DFT results

SevenNet-l3i5 (machine-learned potential) predicts that RhNi3Si2 (Pmc2_1, no. 26) has an E_f of -0.65 eV atom⁻¹.

r²SCAN gives InCu5Ga2 (I4/mmm, no. 139) an E_f of 0.03 eV atom⁻¹.